Computed values

[rev-vdW-DF2] HI on clean W(110), coverage 0.88 × 10¹⁴ cm⁻², molecular state (remark: at best metastable, as a reacted form is lower in r2SCAN+rVV10): minimum I-W distance between adsorbate I and surface W = 2.83 Å